DFT results

Formula, Case, Functional, Remark, Result
Ca/Nb co-doped tetragonal HfO2 (P42/nmc) with 3.12% Ca and 6.25% Nb on the cation sites, "cell and ions relaxed to zero stress, single Hf29Nb2CaO64 SQS cell", r²SCAN+rVV10, "the tetragonal cell is distorted, and is tetragonal only on average", "Z*(Nb), mean 6.27 e; Z*(Hf), mean 5.28 e; Z*(Ca), mean 2.51 e; Z*(O), mean -2.63 e"
"Nb,N-codoped polar orthorhombic ZrO2 (Pca2₁) with Nb on 3.12% of cation sites and N on 1.56% of anion sites", "cell and ions relaxed to zero stress, single Zr31NbO63N SQS cell", r²SCAN+rVV10, -, "Z*(Nb), mean 6.07 e; Z*(Zr), mean 5.39 e; Z*(O), mean -2.70 e; Z*(N), mean -3.26 e"
ZrO2 with the monoclinic P21/c structure and dual cation substitution by Ca (3.12%) and Nb (6.25%), "cell and ions relaxed to zero stress, single Zr29Nb2CaO64 SQS cell", r²SCAN+rVV10, -, "Z*(Nb), mean 6.29 e; Z*(Zr), mean 5.33 e; Z*(Ca), mean 2.55 e; Z*(O), mean -2.65 e"